Calculated properties

| formula | symmetry | case | theory | result |
|---|---|---|---|---|
| hexagonal TlBa3N3 | P6_3/m | - | r2SCAN meta-GGA | calculated band gap 0.6 eV |
| MgCd4Se5 | I-4 | - | derived from AMSET without the carriers' screening of phonons (r2SCAN's bands fitted to HSE06's, with spin-orbit coupling), and from the phonons' Boltzmann equation (r2SCAN+rVV10) | peak figure of merit with holes at 600 K for the lattice scaled from 300 K 0.22 |
| cubic Sc6Fe17Ga6As | Fm-3m | - | r2SCAN meta-GGA | density 6.45 g/cm³; energy above competing phases 107 meV/atom; cohesive energy 4.36 eV/atom; states at Fermi level 0.75 per eV per atom |
| YScTe2SeS | P1 | - | r2SCAN meta-GGA | shear modulus 26 GPa; Young's modulus 66 GPa |
| trigonal CdZnW2N4 | P3m1 | - | r2SCAN+rVV10 | formation energy -0.4 eV/atom |
| KSiAsTe | Pca21 | - | r2SCAN, for one domain at 0 K | size of the longitudinal piezoelectric coefficient d along c 1.7 pC/N |
| monoclinic Sr2Y4Cu2Fe2O13 | C2/c | - | r2SCAN+U | magnetic moment 0.0 μB/atom |
| cubic LaCu7O12 | Im-3 | - | Meep, on r2SCAN+U with the gap of HSE06 | wire-grid extinction ratio at 193 nm -0.4 dB; wire-grid transmittance at 193 nm 13 % |
| hexagonal PdHg | P6_3/mmc | - | r2SCAN meta-GGA | mean linear thermal expansion at 300 K in the full quasi-harmonic approximation by r2SCAN 26.4 10⁻⁶/K; share of the positive part of the expansion at 300 K that modes with a negative Grüneisen parameter cancel, by r2SCAN 0.00 %; lowest thermal expansion in any direction at 300 K by r2SCAN 4.2 10⁻⁶/K; highest thermal expansion in any direction at 300 K by r2SCAN 28.9 10⁻⁶/K |
| trigonal Rb2NaIn3Te6 | P-3m1 | - | r2SCAN+rVV10 | calculated least direct gap 0.81 eV |
| tetragonal MgAl2SiN4 | I-42m | - | r2SCAN meta-GGA | electronic permittivity by r2SCAN 4.22 |
| cubic (SF3)(BF4) (trifluorosulfonium tetrafluoroborate) | P23 | (100) face | r2SCAN+rVV10 | ionization potential 9.4 eV |